First-principles data

compound, symmetry, system, functional, remark, result
VMn2Zn, P4/mmm, -, SevenNet-l3i5 (machine-learned potential), doubtful: it relaxed to a cell whose proportions differ from the given one's by over 8%, Voigt–Reuss–Hill shear modulus 45.89 GPa; Hill-averaged Young's modulus 123.3 GPa; C11 207.8 GPa; C12 130.8 GPa; C13 114.3 GPa; C33 123.2 GPa
Au2TlKTe2(11-20) surface, "P-3m1, #164", 9.3 Å thick film, MS0, doubtful: it includes the strain energy of another functional's geometry, E_surf 0.27 J m-2
InMgCa(10-10) surface, "P-62m, #189", 13.8 Å thick film, vdW-DF2, -, calculated band-gap energy 0.00 eV
Sc3Al2N5, R-3m, "O substituting for N (site 3 of 3), 1 in 20", r2SCAN meta-GGA, -, lattice parameter a 3.065 angstrom; cell length c 37.45 angstrom; average bond length at the dopant site (6 nearest neighbors) 2.213 angstrom; atomic volume change ΔΩ/Ω_0 -0.167 %
Al2IrCr, "Fm-3m, #225", -, PET-OMat-S (machine-learned potential), -, K_0 159 GPa
CoGeTe, Pbca, "(001) surface, 16.5 Å film", DFT (PBEsol), -, E_vac − E_VBM 4.84 eV
Al2W3Ti3, "R32, #155", -, SevenNet-l3i5 (machine-learned potential), -, K_0 169 GPa
ordered Li3Ba2Ta0.5Nb0.5N4, "C2, #5", -, DFT (PBEsol), -, E_f -0.95 eV per atom
Ag5PdAl, P1, -, SevenNet-0 (machine-learned potential), -, polycrystalline shear wave velocity 1.407 km s⁻¹; elastic-constant Debye temperature T_D 184.3 K
KMnF4, P21/c, -, PBEsol+U, -, calculated band-gap energy 2.25 eV
SnPtMg(10-10) surface, "P-62m, #189", 4.3 Å thick film, r2SCAN meta-GGA, -, calculated band-gap energy 0.00 eV
Na3Ba3As2Bi(10-10) surface, "P-62m, #189", 14.2 Å thick film, HSE06 hybrid DFT, -, E_surf 0.52 J m-2